We ran rev-vdW-DF2 on the CCHCHCC adsorbate on the Al/Rh-terminated RhAl(110) facet and found that its net Bader charge on the adsorbate is -1.63 e, its work function change on adsorption (one adsorbate per 1.01 nm²) is -0.39 eV and its highest harmonic wavenumber of the adsorbate is 3078 cm-1.
When an O atom (bonded to 4 Zn; 3.14 Å from the defect) at interstitial H (charge +1; as a hydroxyl; nearest metals Ga at 2.4 Å, Zn at 2.5 Å, Zn at 2.5 Å, Zn at 2.6 Å and Zn at 2.8 Å) in gallium zinc oxide (amorphous, 1 Ga per 2 Zn) is calculated with r2SCAN meta-GGA (remark: not checked against measurements; a learned potential made the glass; includes a lasting rearrangement of the glass; without the cell's charged background, about 0.2 eV higher per unit of positive charge; with the core hole its sign may differ), the initial-state O 1s binding-energy shift (relative to its element's mean in the defect-free film) is -0.40 eV and the initial-state O 1s binding-energy shift (relative to the same atom without the defect) is 0.08 eV.